compound, space group, theory, remark, E_form [eV per atom]
CaMgS2, Cmcm, HSE, -, -1.84
VTiGe4, C2/m, r2SCAN+SOC, -, -0.15
ordered ZrSe1.75S0.25, Cm, LDA, doubtful: it includes the strain energy of another functional's geometry, -1.36
PtSe6Br2, P-1, r²SCAN, doubtful: it includes the strain energy of another functional's geometry, -0.20
Ba3Ga4O9, R-3m, rVV10, doubtful: it includes the strain energy of another functional's geometry, -2.28
NaGaGeSe4, I-4, r²SCAN, -, -0.72
Hf4AuSiC2, P-6m2, LDA, -, -0.83
IrPtNiSi3, R3m, HSE, -, -0.47
Ag3C3N3TeS2, Cm, PBEsol+D3(BJ), doubtful: it includes the strain energy of another functional's geometry, 0.44
ordered In0.5Ga0.5S0.25Se0.75, Pm, r2SCAN+D4, -, -0.68
SrAlGa4, P6/mmm, PET-OMAD-S (machine-learned potential), -, -0.28
Nb3Ru, Pm-3n, GGA-PBEsol, -, -0.20